Calculated properties

crystal & symmetry & theory & result & expt. \\
\hline
Li5InCl8 & No. 65 & r2SCAN & mass density 2.58 g/cm3; energy above the lowest-energy combination of other phases 0 meV per atom; cohesive energy per atom 3.35 eV per atom & - \\
ScCuAl & No. 38 & r2SCAN & mass density 4.63 g/cm3; energy above the lowest-energy combination of other phases 47 meV per atom; cohesive energy per atom 4.28 eV per atom; DOS(E_F) 0.70 per eV per atom & - \\
Pb3AsI3 & No. 11 & r2SCAN+rVV10 & mass density 6.91 g/cm3; energy above the lowest-energy combination of other phases 3 meV per atom; cohesive energy per atom 2.91 eV per atom & - \\
BaFeO3 & No. 127 & r2SCAN & mass density 6.49 g/cm3; energy above the lowest-energy combination of other phases 65 meV per atom; cohesive energy per atom 5.24 eV per atom; DOS(E_F) 0.13 per eV per atom & BaFeO3 (perovskite type): density = 6.303 g/cm³ (X-ray cell volume) \\